Sb₂SeTe₂, P-for-Te substitution (P_{Te}) (3-fold site) in a sheet, substitution level 1/14
functional: MACE-MPA-0 (machine-learned potential)
substitution energy: 0.58 eV

ordered Si₀.₈₇₅Ge₀.₁₂₅ (#215), Sb-for-Ge substitution (Sb_{Ge}), substitution level 1/4
functional: DFT-LDA
substitution energy: 0.84 eV